Simulation summary

ZnO, Mg–Mg defect pair (MgZn–MgZn), charge 0 by DFT (r2SCAN) (remark: such values missed their lab check, which had only other elements) → initial-state Zn 2p core-level binding-energy shift relative to the perfect crystal, averaged over 4 atoms 2.8 Å from the defect center 0.02 eV, Zn 2p binding energy shift relative to defect-free bulk in the initial-state approximation (single atom 4.0 Å from the defect centre) 0.02 eV, initial-state Zn 2p core-level binding-energy shift relative to the perfect crystal, averaged over 2 atoms 4.6 Å from the defect center 0.01 eV
ZnGaInO4 (P2/m), Sn–F defect pair (Sn_Ga–F_i), Ga and Zn ordered in rows, charge 0 by DFT (r2SCAN) (remark: such values missed their lab check, which had only other elements) → initial-state Zn 2p core-level binding-energy shift relative to the perfect crystal, averaged over 2 atoms 2.6 Å from the defect center -0.20 eV, initial-state In 3d core-level binding-energy shift relative to the perfect crystal, averaged over 2 atoms 3.2 Å from the defect center 0.16 eV, In 3d binding energy shift relative to defect-free bulk in the initial-state approximation (single atom 3.9 Å from the defect centre) 0.10 eV, Ga 2p binding energy shift relative to defect-free bulk in the initial-state approximation (single atom 4.1 Å from the defect centre) 0.22 eV